Calculated properties

| formula | symmetry | system | method | remark | result |
|---|---|---|---|---|---|
| orthorhombic ZnNi2Ca2 | Immm | - | r2SCAN meta-GGA | - | average volume per atom 18.9 Å3/atom |
| tetragonal HgCd2MgS4 | I-42m | Cu-on-Mg substitution, substituted fraction x = 1/4 | r2SCAN meta-GGA | - | calculated energy separation between the highest filled and lowest empty states 0.000 eV |
| (0001)-oriented rhombohedral GaAg2Ca4 surface | R-3m | thickness t = 8.3 Å | HSE06 hybrid DFT | - | E_vac − EF 2.76 eV |
| tetragonal Ga2AuSe4 | P-42m | Ge-on-Ga substitution, substituted fraction x = 1/8 | HSE06 hybrid DFT | - | density of states within about 0.4 eV of the Fermi energy 0.373 states/eV per atom |
| trigonal Mo2Ti2SeTe7 | P3m1 | P-on-Te substitution (site 2 of 7), substituted fraction x = 1/21 | optB88-vdW | - | density of states within about 0.4 eV of the Fermi energy 0.386 states/eV per atom |
| LaAg2Zn | R-3m | (11-20) surface, 11.4 Å film | optB88-vdW | - | E_vac − EF 3.82 eV |
| monoclinic Al3InP2Sb2 | C2 | - | r2SCAN meta-GGA | - | mass per unit volume 4.036 g/cm³; average nearest-neighbor distance 2.478 Å; lattice parameter along the a axis 13.10 Å; unit-cell edge length b 5.919 Å; lattice constant c 5.933 Å; angle between the a and c axes of the conventional cell 116.3 degrees |
| Cr3Si-type SnMo3 | - | - | TM | - | calculated energy band gap 0.00 eV |
| tetragonal RhMnCaP2 | I-4m2 | - | DFT-LDA | doubtful: it includes the strain energy of another functional's geometry | enthalpy of formation -1.00 eV/atom |
| Sc6CN2 | C2/m | - | DFT (PBEsol) | - | K0 100 GPa |
| (11-20)-oriented rhombohedral GaCs3F6 surface | R-3 | thickness t = 6.7 Å | HSE06 hybrid DFT | - | average nearest-neighbor distance 2.200 Å; slab thickness between the outermost nuclei 5.030 Å; shortest nearest-neighbor distance 1.868 Å |
| (010)-oriented monoclinic NiMoB2 surface | P21/m | thickness t = 9.1 Å | r2SCAN meta-GGA | - | E_vac − EF 4.93 eV |
| tetragonal LuSbO4 | P4/nbm | - | WC | - | enthalpy of formation -2.34 eV/atom |
| orthorhombic Ag2Ba | Cmmm | Zn-on-Ag substitution, substituted fraction x = 1/16 | MS-PBEl | doubtful | density of states within about 0.4 eV of the Fermi energy 0.440 states/eV per atom |
| Ge2SbTe4 | C2/m | (110) surface, 7.8 Å film | r²SCAN+SOC | doubtful: it includes the strain energy of another functional's geometry | surface energy 0.18 J/m2 |
| W3MoS4Te4 | Cm | - | rVV10 | - | calculated direct gap Eg,dir 1.077 eV |
| orthorhombic InPd2 | Pnma | Ni-on-Pd substitution (site 1 of 2), substituted fraction x = 1/16 | HSE06 hybrid DFT | - | density of states within about 0.4 eV of the Fermi energy 0.319 states/eV per atom |
| tetragonal Zn4AgLa5 | P4/mmm | - | PET-OMat-S (machine-learned potential) | - | GH 19.16 GPa; polycrystalline Young's modulus (Hill) 50.22 GPa; C11 59.16 GPa; C12 38.53 GPa; C13 37.52 GPa; C33 53.35 GPa |
| rhombohedral GaPd2Sr | R-3m | neutral Ga-site vacancy (site 1 of 2), 48-atom host supercell | r²SCAN+D3(BJ)-ATM | - | density of states within about 0.4 eV of the Fermi energy 0.385 states/eV per atom |
| cubic Mg2Sr6N | Fm-3m | neutral antisite Sr on the Mg sublattice, 36-site supercell, all Δμ = 0 relative to the elemental phases | PET-OMat-S (machine-learned potential) | - | E_f 0.62 eV |
| tetragonal Ru4YP2 | P42/mnm | - | r2SCAN meta-GGA | - | lattice parameter along the a axis 7.441 Å; lattice constant c 3.761 Å |
| Ta2Mo2S5Se3 | P3m1 | neutral S-on-Se antisite (site 2 of 3), 48-atom cell, from the pure elements | r²SCAN+SOC | doubtful: it includes the strain energy of another functional's geometry | E_f -0.39 eV |
| Bi4S3Se3 | Pmc21 | (010) surface, 11.5 Å film | DFT (PBEsol) | - | CBM depth below vacuum 4.15 eV |
| (100)-oriented tetragonal Ca2AsH surface | P4/nmm | thickness t = 4.4 Å | HSE06 hybrid DFT | - | ionization potential 3.99 eV |